formula  space group  case  theory  ionization potential (IP) [eV]
monoclinic SnTeS4  P2/m, #10  2D sheet, 1 layer  r²SCAN+D3(BJ)-ATM  6.11